Simulation summary

Ni(N,N,N',N'-tetramethylethylenediamine)Cl₂* + AlCl₃* → Ni(N,N,N',N'-tetramethylethylenediamine)Cl* + AlCl₄* on Al-terminated Ni₂Al₃(101̄1), tmeda: tetramethylethylenediamine by harmonic transition-state theory on rev-vdW-DF2 (remark: this method missed its lab check on barriers; the path may rise further; a much lower path may exist; only an estimate, as no saddle converged) => log10 of the site-normalized forward rate constant in s⁻¹ at unit coverages, 200 °C -4.8, log10 of the site-normalized forward rate constant in s⁻¹ at unit coverages, 300 °C -1.9, log10 of the site-normalized forward rate constant in s⁻¹ at unit coverages, 400 °C 0.1, log10 of the reverse rate coefficient in s⁻¹ per surface site at 300 °C, for unit coverages of the reacting species -0.5
periodically repeated stack of (001)-oriented TiO₂ and GeO₂ layers on a common anatase lattice, period of 5 + 1 cation planes, relaxed to zero stress by DFT (LDA) (remark: not checked against measurements) => energy relative to 0.833 anatase TiO2 + 0.167 rutile GeO2 66.6 meV per formula unit
beta-Si₃N₄, C dopant on a Si site adjacent to a Ge dopant on a Si site, total magnetic moment 0 μB for q = -2 and 1 μB for q = -3, metastable configuration at q = -2 by DFT (r2SCAN) (remark: one charge is never the lowest (negative U); one vibration describes it poorly; from an extrapolated curve; such barriers missed their lab check, and real ones can be far lower) => Marcus barrier for conduction-band electron capture by the -2 charge state 0.29 eV
gaseous GeH3Ph, name: phenylgermane by binary-encounter-Bethe (BEB) theory on G0W0 levels//ωB97X-D3(BJ) (remark: this method missed its lab check) => peak electron-impact TICS 18.7 Å²
a-In–Ga–Zn–O with cation ratio In:Ga:Zn = 1:1:2, O atom (bonded to 1 In and 3 Zn at 1.90 to 2.17 Å), melt-quench model no. 8, without defects by DFT (r2SCAN) (remark: such values missed their lab check; a learned potential made the glass) => C_Q(¹⁷O) -0.80 MHz, η (EFG) 0.54
monoclinic ZrO2 (space group P21/c), Hf on Zr's site next to Ti on Zr's site, charge -1, spin 1/2, about C1 symmetry, nucleus: Zr with 7 O at 2.06 to 2.29 Å, 3.43 Å from the atom with the most spin by hybrid DFT (HSE06) (remark: not checked against measurements) => ⁹¹Zr nuclear quadrupole coupling constant (NQCC) -20.2 MHz, quadrupole asymmetry parameter 0.39
(110) face of bare tungsten, ordered monolayer of the thiol C11H25NS (R-SH → RS* + ½ H2, R = 11-aminoundecyl), 3.54 × 10¹⁴ molecules/cm², 1 per cell by BEEF-vdW on rev-vdW-DF2 geometries (remark: this kind of calculation missed its lab check; such changes were mostly too negative) => WF shift vs. uncoated substrate -2.42 eV
Mo(NH)(CO)₄_ads → Mo(NH)(CO)₃_ads + CO_ads on Mo₂N(001) (β phase, Mo/N surface termination) by optB88-vdW//rev-vdW-DF2 (remark: the same calculation in rev-vdW-DF2 missed its lab check; an earlier saddle may be higher) => activation barrier relative to the adsorbed reactant 0.13 eV
h-BN, C dopant on a B site adjacent to a N antisite on the B site, at the measured lattice, charge 0, spin 1/2, about C1 symmetry, nucleus: B with 3 N at 1.46 to 1.48 Å, 2.5 Å from the atom with the most spin by hybrid DFT (HSE06) (remark: in a test radical the isotropic part was over 25% off the all-electron value) => ¹¹B isotropic HFCC 13.4 MHz, b(¹¹B) (A∥ = a + 2b) 3.09 MHz
α-cristobalite SiO₂(101) with 4.9 × 10¹⁴ OCH₃ cm⁻², etch step (*O)3Si(OCH3) + HF(g) → (*O)3SiF + CH3OH(g) (HF replacing OCH3), supercell cross-section 1.63 nm² by r2SCAN+rVV10 => Si-F distance at the transition state (a bond that the reaction forms) 2.01 Å, O-H distance at the transition state (a bond that the reaction forms) 1.08 Å, scissile F–H bond length in the transition structure 1.31 Å, scissile Si–O bond length in the transition structure 1.77 Å, lower bound on the imaginary frequency of the transition state 368 cm⁻¹
As vacancy near the pseudomorphic In₀.₅Ga₀.₅As/InP(001) interface, z = 6.6 Å into In₀.₅Ga₀.₅As, with z = 0 at interface 1, site surrounded by 2 Ga and 2 In nearest neighbours by hybrid DFT (HSE06) (remark: one site in one model; one charge is only metastable; not converged with the cell's size; this method missed its lab check) => E(+1/-1) − EV, with EV of In₀.₅Ga₀.₅As 0.73 eV, thermodynamic transition level (+1/-1), energy below the conduction band edge of In₀.₅Ga₀.₅As -0.22 eV, E(+1/-1) − EV, with EV of InP 1.20 eV, thermodynamic transition level (+1/-1), energy below the conduction band edge of InP 0.12 eV, E(0/-1) − EV, with EV of In₀.₅Ga₀.₅As 0.69 eV, thermodynamic transition level (0/-1), energy below the conduction band edge of In₀.₅Ga₀.₅As -0.17 eV
elementary step CH₃CH₂CH₃* + * → CH₃CH₂CH₂* + H* on Rh(100) by r2SCAN+rVV10//rev-vdW-DF2 (remark: not checked against measurements) => energy change of the surface reaction, each species adsorbed on its own -0.18 eV